When a surface Hf atom (bonded to 6 O, and to Cl of the adsorbate; 1.6 Å below the adsorbate-free surface's top heavy atom; one of 2 alike) beside the adsorbed product of the step O-H* + TiCl4 → O-TiCl3* + HCl on hydroxylated m-HfO₂(-111) with terminal and bridging OH coverages of 2.3 and 2.3 nm⁻² (areal coverage of 0.76 per square nanometer) is calculated with r2SCAN+rVV10 (remark: the product may have lower forms), the smallest bonded Hf–O distance is 2.00 Å, the d_max(Hf–O) is 2.26 Å and the distance from surface Hf to the bonded Cl atom of the adsorbate is 2.66 Å.
We ran transition-state theory on rev-vdW-DF2//r2SCAN+rVV10 on the reaction FC6H4NH2 → C6H5FN* + H* (by C-H scission) on bare (0001) face of ruthenium (in-plane cell area 1.01 nm², pressure of the gas 10 Pa) (remark: this method missed its lab check on sticking probabilities; assumes that the H is carried off) and found that its log10 of the net rate per site in s⁻¹ at 150 °C, ignoring competing reactions is 4.0, its log10 of the net rate per site in s⁻¹ at 250 °C, ignoring competing reactions is 4.3, its log10 of the net rate per site in s⁻¹ at 350 °C, ignoring competing reactions is 4.3 and its log10 of the net rate per site in s⁻¹ at 450 °C, ignoring competing reactions is 4.3.
We ran rev-vdW-DF2 on the reaction MoO2(NH3)Br* → MoO2(NH2)Br* + H* on Mo/N-terminated β-Mo2N(001) and found that its d(N–H) at the transition state for the bond being cleaved is 1.39 Å, its TS imaginary mode frequency with a frozen slab (absolute value) is 1177 cm⁻¹, its net atomic Bader charges summed over the adsorbate in the transition state is -1.31 e and its zero-point energy correction to the forward activation energy is -0.17 eV.
When the (V_Ga–N_O) defect complex in beta-Ga₂O₃ (charge +3, spin 1/2, on the Ga site with 4 O at a mean 1.84 Å and the O site with 3 Ga at a mean 1.91 Å, about Cs symmetry, nucleus: Ga with 4 O at 1.83 to 1.86 Å, 5.49 Å from the atom with the most spin) is calculated with HSE06 (remark: the isotropic part lacks core polarization), the ⁶⁹Ga A-tensor eigenvalue of least magnitude is 7.67 MHz, the middle principal value of A(⁶⁹Ga) by magnitude is 7.83 MHz and the principal value of A(⁶⁹Ga) with the greatest magnitude is 9.16 MHz.
When the reaction SiHCl3(g) + H* → SiHCl2* + HCl(g) (exchange with a surface group; the two bonds swap partners) at a surface Ge atom next to Ge on H-covered Si(001)-2×1 (2.36 nm² cell) is calculated with HSE06-D3(BJ)//r2SCAN+rVV10 (remark: not checked against measurements), the E_a from the adsorbed state is 1.80 eV, the ΔE_TS with reactants at infinite separation as reference is 1.34 eV, the energy barrier of the reverse surface reaction, from adsorbed products is 1.30 eV and the overall energy barrier including desorption (largest rise from any state to a later one) is 1.80 eV.
We ran r2SCAN + Boltzmann transport with a constant relaxation time on Ru₂SrP₂ in I4/mmm (r²SCAN geometry) (remark: this method missed its lab check on Hall coefficients for a constant mean free path) and found that its ordinary R_H (B ∥ a, B → 0, 295 K) is 4.33 ×10⁻¹⁰ m³/C, its ordinary Hall coefficient R_0 in the low-field limit (T = 295 K, H ∥ c, negative for electrons) is -6.54 ×10⁻¹⁰ m³/C and its ordinary Hall coefficient R_0 in the weak-field limit at 295 K, averaged over directions (negative for electron-like carriers) is 0.710 ×10⁻¹⁰ m³/C.
We ran rev-vdW-DF2 on CH3 adsorbed on Al-terminated RuAl(100) precovered with 7.4 CH3 per nm² (slab area 1.07 × 10⁻¹⁴ cm² per cell) (remark: the layer rearranges into a higher form than its reference, and a lower one may exist) and found that its net charge of the adsorbed species by Bader analysis is -0.71 e, its adsorption-induced work function change is 0.10 eV and its highest harmonic wavenumber of the adsorbate is 3034 cm⁻¹.
We ran RPBE ΔSCF on r2SCAN+rVV10 geometries on a Hf atom (in C10H10Hf; bonded to 8 C, and to 4 W of the surface) of reacted HfCp2Me2 (split into C10H10Hf (on W) and 2 × CH3 (on W)) on adsorbate-free W (110) facet (areal coverage of 0.88 per square nanometer) (remark: its lab check passed, but had no case like this; its calibration, in a metal, may not carry over; other products may be lower; less sure for a transition metal in a compound) and found that its binding energy of the Hf 4f7/2 photoemission line (zero at the Fermi level, calibrated using one measured line) is 14.73 eV.
When HN(CH₃)₂/TiN(100) with mixed N/Ti termination is calculated with detailed balance with unit sticking on r2SCAN+rVV10//rev-vdW-DF2 (remark: the same calculation in rev-vdW-DF2 missed its lab check on binding energies), the log10 of the rate constant for desorption in s⁻¹ at 200 °C is 5.6, the log10 of the rate constant for desorption in s⁻¹ at 300 °C is 7.5 and the log10 of the rate constant for desorption in s⁻¹ at 400 °C is 8.8.
We ran CCSD(T)//PBE0-D3(BJ) on the gas-phase reaction Al(CH3CH(CH2)CH3)2Cp → Al(CH3CH(CH2)CH3)(CH3)Cp + CH3CHCH2 (remark: not checked against measurements) and found that its molar enthalpy of reaction at 298 K is 79.5 kJ mol⁻¹.
When O vacancy with 2 added H atoms near the amorphous HfO₂/amorphous InGaZnO₄ interface (0.0 Å from interface 1 on the amorphous HfO₂ side) is calculated with HISS (remark: one site in one model; a metastable level in HSE06; the glass itself may hold the carrier; the passivant doesn't stay bonded at the defect; the defect moves or rebonds away from this site; includes a wider rearrangement of the stack; the same calculation in HSE06 missed its lab check), the trap energy E_T − E_V for the +3/+2 transition, with respect to the a-InGaZnO₄ valence band is 3.13 eV.
When the band of the Al-O stretch of OH bonded to two Al (mixed with the motion of the slab's own bonds; one mode per cell) at the reacting site before the step O-HfCl3* + H2O → O-HfCl2(OH)* + HCl (earlier: HfCl4 binds at O-H and loses Cl as HCl) on OH-terminated α-Al₂O₃(0001) with 15.3 bridging OH nm⁻² (computational cell 1.4 nm² in area) is calculated with rev-vdW-DF2, the average bond length for the stretching mode is 1.813 Å.
When C interstitial migration in TiSi₂ in Fddd is calculated with PBEsol on rescaled r2SCAN geometries (remark: not checked against measurements; the barrier for three-dimensional diffusion is at rougher settings), the classical energy barrier to three-dimensional migration (no ZPE) is 1.21 eV and the activation energy for three-dimensional migration including r2SCAN zero-point energy is 1.19 eV.
We ran r2SCAN with HSE06 band edges on the Tiᵢ defect in alpha-AlF₃ (under the most favourable growth conditions for the dopant, Δμ_Ti = -0.13 eV relative to the elemental phase) (remark: a lower state may be missing; the guest may have taken a host atom's site; an unsure finite-size correction; not checked against measurements) and found that its E_form at the VBM (q = +4) is -14.99 eV.
We ran RPBE//r2SCAN+rVV10 on the reaction C4H10N* + H2O → BuNH2 + OH* at a full inhibitor layer of butylamine (bound by BuNH2 → C4H10N* + ½ H2; 6.1 per nm²) on bare (111) face of copper (1.48 nm² of surface per supercell) (remark: r2SCAN+rVV10 missed its lab check on layers' densities and losses) and found that its E(adsorbed products) − E(separated reactants) is 0.50 eV, its ΔE_r for non-interacting reactants going to non-interacting products is -1.11 eV and its energy of desorption of the volatile product is -1.61 eV.
When the N_Sb defect in zinc-blende GaSb is calculated with r2SCAN+rVV10, the nearest-neighbour distance d_NN of N (neighbour: Ga), charge -2 is 2.05 Å and the off-center displacement of N (charge state -2) is 0.05 Å.